DFT results

- H2O on GaAs(110) with full OH coverage of the top Ga atoms and full H coverage of the top As atoms (one per atom), not dissociated, surface concentration 0.74E14 cm-2: r²SCAN+rVV10 (remark: not checked against measurements; the surface is metastable, as it has a lower form; at best metastable, as a reacted form is lower in r2SCAN+rVV10) binding energy to the surface (negative if bound) -0.70 eV
- single Mn atom on free-standing ML 1T-SnS2 with a top-bottom S vacancy pair at the shortest possible separation: HSE06+rVV10 on r²SCAN+rVV10 geometries (remark: the same calculation in r2SCAN+rVV10 missed its lab check; a lower state that displaces an atom of the sheet isn't counted) binding energy at the global-minimum site with respect to the free atom, positive if bound 3.45 eV, energy relative to an adatom on the pristine sheet at its deepest site -0.62 eV
- pair of neutral Mg and V atoms in vacuum, lowest state found, classical two-body scattering using the repulsive portion of V(R), COM collision energy: scalar-relativistic PBE0 (remark: not checked against measurements) MTCS at 100 eV 3.03 Å², MTCS at 300 eV 1.63 Å², MTCS at 1000 eV 0.729 Å², MTCS at 3000 eV 0.327 Å²
- a-InGaZnO4 cooled at a rate of 3 × 10¹² K/s, O atom (bonded to 2 In, 1 Ga and 1 Zn; 2.36 Å from the defect) at an O vacancy holding one H (charge -1; as H on metal; the missing O was bonded to 2 In and 1 Ga; nearest metals Ga at 1.7 Å, In at 1.8 Å, In at 2.2 Å, Ga at 3.3 Å and Zn at 3.5 Å): LAK on r²SCAN geometries (remark: such values missed their lab check; a learned potential made the glass; it may ionize in a larger cell; metals trap two of the electrons, and in HSE06 such forms are almost never as stable as charge +1) C_Q(¹⁷O) 2.09 MHz
- amorphous Ga-Zn-O with Ga:Zn = 2:1, O atom (bonded to 3 Ga; 2.68 Å from the defect) at interstitial H (charge -1; as H on metal; nearest metals Ga at 1.7 Å, Ga at 1.8 Å, Ga at 3.2 Å, Ga at 3.3 Å and Ga at 3.6 Å): r2SCAN (remark: such values missed their lab check; a learned potential made the glass; usually not the lowest form at this charge; includes a lasting rearrangement of the glass) C_Q(¹⁷O) 5.93 MHz, asymmetry η_Q of the quadrupole coupling tensor 0.20
- P2* → 2 P* on the Si-terminated (10-12) surface of TaSi2: optB88-vdW//rev-vdW-DF2 (remark: not checked against measurements; the surface itself rearranges) energy change of the surface reaction, each species adsorbed on its own -0.11 eV
- F⁻-mediated splitting of GeH(OH)2-SiH3 (SiGe model cluster) at its Ge–Si bond under aqueous conditions, 3 extra explicit H2O, [etchant] = 1 M, associative pathway: ωB97M-V/SMD//B3LYP-D4 (remark: this method missed its lab check) electronic energy of the product complex relative to the isolated reactants -62.0 kJ mol⁻¹
- the aqueous cleavage of the Ge-Ge bond of GeH2(GeH3)-GeH3 (a cluster model of germanium) by water (helped by HF), 3 further explicit waters, etchant at 1 mol/L, an alternative to the lowest path found, direct path with no adduct: r²SCAN-D4/SMD//B3LYP-D4 (remark: this method missed its lab check; rough, as a constrained structure stands in for a saddle; ωB97M-V's barriers for Ge and SiGe are far above those from measured etch rates) maximum Gibbs energy rise from the reactants or any minimum to a later transition state at 25 °C 176.6 kJ mol⁻¹